DFT results

Calculations on Co$_2$Pt$_2$Ni$_5$ intermetallic [C2/m] with r²SCAN yield a shortest interatomic distance d$_{min}$ of 2.439 Å. With r²SCAN, we obtain for In$_3$AsSb$_2$ [C2/m] a shortest interatomic distance d$_{min}$ of 2.481 Å. With HSE, we obtain for indium tantalate (InTaO$_4$) [C2/m] a shortest interatomic distance d$_{min}$ of 1.809 Å. Calculations on Ag$_5$F$_3$Br$_2$ [C2/m] with GGA-PBEsol yield a shortest interatomic distance d$_{min}$ of 2.354 Å. With HSE, we obtain for Ba$_2$PdPH [P2$_1$/m] a shortest interatomic distance d$_{min}$ of 1.749 Å. Calculations on Cs$_3$IrF$_6$ (cesium iridium fluoride) [C2/m] with HSE yield a shortest interatomic distance d$_{min}$ of 2.015 Å. With r²SCAN, we obtain for Cs$_2$NaVO$_4$ (cesium sodium vanadium oxide) [P2$_1$/m] a shortest interatomic distance d$_{min}$ of 1.709 Å. Calculations on the (110) surface of Ca5ZnIn4 [P4/mmm] (8.0 Å film) with r²SCAN yield a shortest interatomic distance d$_{min}$ of 3.045 Å. Calculations on Ba2HgPSb [P21/m] with HSE yield a shortest interatomic distance d$_{min}$ of 2.478 Å. With r²SCAN, we obtain for AgGeSiP$_3$ [Cm] a shortest interatomic distance d$_{min}$ of 2.191 Å. Calculations on K$_2$SrCd$_2$O$_4$ (potassium strontium cadmium oxide) [C2/m] with HSE yield a shortest interatomic distance d$_{min}$ of 2.088 Å. Calculations on PdNi3 [C2/m] with GGA-PBEsol yield a shortest interatomic distance d$_{min}$ of 2.457 Å. Calculations on BaScAuSe$_3$ (barium scandium gold selenide) [P2$_1$/m] with HSE yield a shortest interatomic distance d$_{min}$ of 2.592 Å. Calculations on Hf$_2$Zr$_2$Nb$_3$N$_7$ (hafnium zirconium niobium nitride) [C2/m] with r²SCAN yield a shortest interatomic distance d$_{min}$ of 2.166 Å. Calculations on Ta$_4$In intermetallic [C2/m] with r²SCAN yield a shortest interatomic distance d$_{min}$ of 2.741 Å. Calculations on Ba$_4$GeBr$_4$ [C2/m] with HSE yield a shortest interatomic distance d$_{min}$ of 3.202 Å. With r²SCAN, we obtain for Mg5YAg6 [P2/m] a shortest interatomic distance d$_{min}$ of 2.798 Å. With r²SCAN, we obtain for Ge$_{11}$C [C2] a shortest interatomic distance d$_{min}$ of 2.078 Å. With r²SCAN, we obtain for CsRbBi2S4 [C2] a shortest interatomic distance d$_{min}$ of 2.539 Å. Calculations on ZrTiO4 [P2/c] with GGA-PBEsol yield a shortest interatomic distance d$_{min}$ of 1.848 Å. With GGA-PBEsol, we obtain for double perovskite Ca$_2$FeReO$_6$ (remark: doubtful) a shortest interatomic distance d$_{min}$ of 1.924 Å. With HSE, we obtain for Sr$_2$TaN$_3$ (strontium tantalum nitride) [C2/c] a shortest interatomic distance d$_{min}$ of 1.892 Å. Calculations on InHBr [C2/m] with GGA-PBEsol yield a shortest interatomic distance d$_{min}$ of 0.765 Å. With r²SCAN, we obtain for a (001)-oriented surface of Ti$_2$Cr$_2$C$_3$ (titanium chromium carbide) [C2/m] (14.4 Å film) (remark: doubtful: the cells may be in different spin or electronic states, so their differences needn't come from the stated change) a shortest interatomic distance d$_{min}$ of 1.917 Å.